crystal & symmetry & system & theory & remark & theoretical band gap [eV] \\
\hline
Ti2ZrScP2 & I4mm & - & HSEsol & - & 0.0 \\
CsRbLi2I4 & Imm2 & +2% biaxial strain in the (100) plane, other dimensions held & DSH & - & 6.3 \\
SnTiZrSe6 & P3m1 & under uniaxial strain of +1.5% in the [0001] direction, other dimensions fixed & HSE06+D3 & - & 0.7 \\
Pd2Nb & Immm & - & optB88-vdW & - & 0.0 \\
ThCaRb2O4 & P2/m & - & HSE06 & - & 4.6 \\
Ti3HfN4 & Pm-3m & - & HISS & - & 0.0 \\
Ti6AgAl & P-6m2 & - & HSE06 & - & 0.0 \\
Sn2AgTe3 & Immm & uniaxial strain ∥ [010]: +2% & HSE06 & - & 0.0 \\
MgHg2Zn2S5 & Imm2 & - & PBEsol+D3(BJ) & - & 1.0 \\
Hf2NbSe6 & R-3 & - & LDA & - & 0.0 \\
AlB3P2Sb2 & Cmm2 & under 12 GPa pressure & HSE06 & doubtful & 0.2 \\
B2NP & P3m1 & +1% biaxial strain in the (10-10) plane & HSE06 & - & 1.0 \\